{"compound": "polar orthorhombic (Pca21) HfO2 with Be on 3.12% of the cation sites and compensating vacancies on 1.56% of the O sites", "system": "clamped to the polar phase's (001) plane at -2% biaxial strain, in its own lowest orientation, one quasi-random Hf31BeO63 cell", "method": "r2SCAN", "remark": "not checked against measurements", "film energy relative to the polar orthorhombic phase (Pca2_1) film [meV per formula unit]": -18.7}
{"compound": "initially unpassivated copper (100) surface with fluorine adsorbed to an areal density of 1.0 atoms/nm²", "system": "reaction 1/2 F2(g) → F(surface), 1.01 nm² slab cell", "method": "RPBE//r2SCAN+rVV10", "remark": "r2SCAN+rVV10 missed its lab check", "avg. reaction energy, zero to current coverage [eV]": -2.67}
{"compound": "the transition state of the gas-phase protolysis Al(CH3)2Cl + CH3CH2OH → Al(CH3CH2O)(CH3)Cl + CH4", "system": "singlet path", "method": "ωB97X-D3(BJ)", "imag. freq. (abs. value) [1/cm]": 1353, "bond length d_Al–H of the additional bond between the two reacting species [Å]": 1.79, "Mayer bond index of the additional Al–H bond joining the two reactants": 0.15, "Hirshfeld charge of the first reactant fragment [e]": -0.04}
{"compound": "a 3-atom Pd cluster on bare NiAl(110)", "system": "lowest form found, unreacted with the surface", "method": "r2SCAN+rVV10", "remark": "this method missed its lab check; this method wrongly makes the bulk metal magnetic", "formation energy per metal atom (reference: bulk metal) [eV]": 0.13}
{"compound": "monoclinic HfO2", "system": "complex formed by a F-on-O substitution and a Ba-on-Hf substitution, O sublattice position coordinated by 3 Hf atoms, mean separation 2.08 Å, total spin magnetization 0 μB (charge state +1), 1 μB (charge state 0)", "method": "HSE06", "remark": "one charge is never the lowest (negative U); the host also self-traps holes; such barriers missed their lab check, and real ones can be far lower", "classical hole trapping barrier from configuration-coordinate potential energy curves, defect charge 0 before capture [eV]": 0.19}
{"compound": "4H-SiC", "space_group": "P63mc", "system": "B on Si's site next to C on Si's site, 4H polytype, charge 0, spin 1/2, on the quasi-cubic site of Si and the quasi-cubic site of Si, about C1 symmetry, nucleus: B with 3 C at 1.64 Å, part of the defect, 2.64 Å from the atom with the most spin", "method": "HSE06", "remark": "in a test radical the isotropic part was over 25% off the all-electron value", "¹¹B Fermi contact term A_iso [MHz]": 2.32, "A_dip(¹¹B) (A∥ = A_iso + 2A_dip) [MHz]": 1.45}
{"compound": "Ge (Fd-3m) with Cd on 1.56% of the Ge sites (6.8×10²⁰ cm⁻³)", "system": "periodic array of neutral dopants, at the undoped r2SCAN lattice, no spin-orbit coupling, conduction band edge taken at L", "method": "HSE06 on r2SCAN geometries", "remark": "not checked against measurements", "conduction valley offset ΔEΓ from the band edge (undoped host) [eV]": -0.042, "doping-induced change in the conduction valley offset EΓ − Ec [eV]": 0.003, "energy separation of the Δ valley at 0.81 ΓX from the conduction band edge in the undoped material [eV]": 0.322, "energy shift upon doping of the conduction valley at 0.81 of the Γ–X distance, measured from the band edge [eV]": -0.001}
{"compound": "tetragonal MoSi2", "space_group": "I4/mmm, No. 139", "system": "Re-on-Si substitution, chemical potentials bounded by the elemental phases or spontaneous vacancy formation, competing compounds not considered", "method": "r2SCAN", "remark": "not checked against measurements; may not be converged with the cell's size", "solution energy of Re under Mo-rich conditions, relative to bulk Re [eV]": 3.37, "solution energy of Re under Si-rich conditions, relative to bulk Re [eV]": 4.08}
{"compound": "oxidation of the SiGe model compound SiH(GeH3)2–H at the Si–H bond with ClO⁻ in aqueous solution", "system": "3 additional explicit water molecules, 1 M etchant, stepwise oxidation", "method": "PBE0-D3(BJ)/SMD//B3LYP-D4", "remark": "this method missed its lab check", "free energy of the pre-reaction complex with respect to the isolated reactants at 25 °C [kJ mol⁻¹]": 32.3, "Gibbs free energy change at 25 °C from the separated reactants to transition state 1 (Si-O bond-forming step) [kJ mol⁻¹]": 49.6, "ΔG of the adduct intermediate with respect to the separate reactants at 25 °C [kJ mol⁻¹]": 42.1, "second-transition-state Gibbs free energy relative to the reactant asymptote, H-O forms, Si-H breaks and O-Cl breaks, 25 °C [kJ mol⁻¹]": 78.1, "Gibbs energy ΔG of the post-reactive complex relative to the reactants at infinite separation (25 °C) [kJ mol⁻¹]": -362.3}
{"compound": "decomposition of *CH3OH to *CH3 and *OH on CO-modified Ir(111) (CO coverage 3.9 nm⁻²)", "system": "slab cell with a surface area of 1.03 nm²", "method": "harmonic transition-state theory on RPBE//rev-vdW-DF2", "remark": "the reactant is unbound in this method, so this means little", "log10(kf/s⁻¹) at 200 °C": -8.7, "log10(kf/s⁻¹) at 300 °C": -4.8, "log10(kf/s⁻¹) at 400 °C": -2.1}
{"compound": "isolated Ir adatom on single-layer WSe2", "method": "transition-state theory on HSE06//r2SCAN+rVV10 with r2SCAN+rVV10's prefactor", "remark": "the same calculation in r2SCAN+rVV10 missed its lab check on barriers", "per-path rate constant for hopping in the lowest-barrier direction at 25 °C [s⁻¹]": 0.0020, "per-path rate constant for hopping in the lowest-barrier direction at 100 °C [s⁻¹]": 3.0, "per-path rate constant for hopping in the lowest-barrier direction at 250 °C [s⁻¹]": 13000, "per-path rate constant for hopping in the lowest-barrier direction at 400 °C [s⁻¹]": 1.4e+06}
{"compound": "amorphous oxide of In and Ga in the atomic ratio 1:5", "system": "O atom (neighbours Ga at 1.80 Å (which has 4 O), Ga at 1.90 Å (5 O), Ga at 2.10 Å (5 O)), defect-free, melt-quenched sample 4, broadened by 1 eV, energy scale aligned to the experimental peak of ZnO", "method": "r2SCAN with half a core hole", "remark": "not checked against measurements; a learned potential made the glass", "O K-edge XAS peak cross-section (1st of 2 peaks) [Mb]": 0.85, "X-ray absorption cross-section σ at the 2nd of 2 O K-edge peaks [Mb]": 1.41}
{"compound": "the aqueous cleavage of the Si-C bond of SiF3-CF3 (a cluster model of a low-k film, as made or after a plasma) by HF2⁻", "system": "3 further explicit waters, etchant at 1 mol/L, a second alternative to the lowest path found, associative path", "method": "LC-ωPBE-D3(BJ)/SMD//B3LYP-D4", "remark": "this method missed its lab check; rough, as a constrained structure stands in for a saddle", "Gibbs energy of activation at 25 °C taken as the largest increase from the reactants or any preceding minimum [kJ mol⁻¹]": 116.0}
{"compound": "zinc-blende GaP", "system": "Ta-on-Ga substitution, net spin moment: 2 μB for charge 0, 1 μB for charge -1", "method": "HSE06", "remark": "the spin is unsure; such energies were too low in their lab check", "vertical defect-to-conduction-band transition energy, initial charge -1 [eV]": 0.15, "vertical emission energy for recombination of a valence band hole with the defect in charge state -1 [eV]": 2.11}
{"compound": "Ge(111) with one H on every top Ge atom after H→F exchange of 4.8 per nm²", "system": "removal of one surface atom as GeF(g), 1.25 nm² slab cell", "method": "r2SCAN+rVV10", "remark": "not checked against measurements; an upper bound", "removal energy at the easiest site found, with any ligands taken from the surface [eV]": 4.70}
{"compound": "adsorbed AlH(CH3)2 splitting into adsorbed AlH(CH3) and adsorbed CH3 on the Al-terminated (110) facet of Al3Ta, precovered with 8.6 CH3O nm⁻²", "system": "slab cell with a surface area of 1.4 nm²", "method": "harmonic transition-state theory on RPBE//rev-vdW-DF2", "remark": "the surface itself rearranges; the layer rearranges into a higher form than its reference, and a lower one may exist; an adsorbed state may be short-lived; the layer has a lower arrangement that the search missed; only an estimate, as no saddle converged; the reactant is unbound in this method, so this means little", "log10(kf/s⁻¹) at 200 °C": -7.6, "log10(kf/s⁻¹) at 300 °C": -4.3, "log10(kf/s⁻¹) at 400 °C": -1.9}